First-principles data

formula & space group & case & method & result \\
\hline
orthorhombic BiMgSbSr2 & Cmc2_1 & bismuth vacancy (V_Bi) & DFT-HSE06 & ε(+2/+1) − Ev 0.11 eV; Ec − ε(+2/+1) 1.07 eV; ε(+1/0) − Ev 1.05 eV; Ec − ε(+1/0) 0.13 eV \\
cubic Cr4InMnS8(110) surface & F-43m & terminated by a half layer of S, with Cr, a half layer of S and MnInCr2S4 beneath & DFT-r2SCAN & surface relaxation Δz of the outer S atoms (relative to the slab center, outward positive) -0.11 angstrom \\
delafossite CuGaO2 & R-3m & substitutional fluorine on the oxygen site (F_O), growth conditions giving the lowest defect formation energy & r2SCAN with HSE06 band edges & E_f(q = +1, EF = E_VBM) 0.27 eV; E_f(q = 0, EF = E_VBM) 2.65 eV; E_f(q = -1, EF = E_VBM) 5.66 eV \\
CaAgP & P-62m & Ag on Ca's site & DFT-HSE06 & ε(0/−1) − Ev 0.02 eV; Ec − ε(0/−1) 0.13 eV \\